Calculated properties

| compound | symmetry | system | functional | remark | surface energy [J m⁻²] |
|---|---|---|---|---|---|
| cesium rubidium oxide Cs₂Rb₄O | I4/mmm | (105)-oriented surface | DFT (r2SCAN) | perhaps lowered by a distortion | 0.09 |
| lithium beryllium phosphide LiBeP | P6₃mc | (101̄0)-oriented surface | r2SCAN+rVV10 | - | 1.06 |
| NiPt₃Ge₄Te₄ | R3 | (011̄2)-oriented surface, nonmagnetic calculation | r2SCAN+rVV10 | - | 1.21 |
| potassium zinc tin germanide K₄Zn₂Sn₁₂Ge₉ | P4₂/mmc | (001)-oriented surface | DFT (r2SCAN) | - | 0.65 |
| Co7Ni8Ga | Pmm2 | (001) surface | DFT (r2SCAN) | - | 2.07 |
| Ca₃Mg₆Ge₂Si₃ | P6₃/m | (112̄3)-oriented surface | DFT (r2SCAN) | - | 0.92 |
| Sc4SiBiTe2 | R-3m | (01-18) surface | DFT (r2SCAN) | - | 0.56 |
| Fe₂CoAs₂P₄ | P1̄ | (101̄)-oriented surface, nonmagnetic calculation | DFT (r2SCAN) | - | 1.61 |
| Sn2GeTa4O13 | P1 | (001) surface | DFT (PBEsol) | - | 0.81 |
| Sr2AuTe | R-3m | (10-14) surface | r2SCAN+rVV10 | - | 0.48 |
| K₃TlZn₂Si₂Te₈ | P222 | (021)-oriented surface | DFT (r2SCAN) | - | 0.27 |
| PbBiTeI3 | P-4m2 | (111) surface | r2SCAN+rVV10 | - | 0.25 |
| lanthanum bismuth iron oxide LaBiFe₂O₆ | R3 | (112̄0)-oriented surface | r2SCAN+U | - | 1.17 |
| titanium iron antimonide Ti₄Fe₅Sb₄ | P4̄3m | (221)-oriented surface | DFT (r2SCAN) | - | 1.56 |
| potassium lead thorium fluoride K₃Pb₅ThF₁₇ | P1 | (3̄13)-oriented surface | DFT (r2SCAN) | - | 0.36 |
| Ca5Hg6O11 | Cmcm | (110) surface | DFT (r2SCAN) | - | 0.73 |